Simulation summary

LaFeCoB2 (I-4m2, tetragonal) by r²SCAN => real part ε1 of the complex permittivity for 633 nm light 2.1, imaginary part of the relative permittivity at 633 nm 17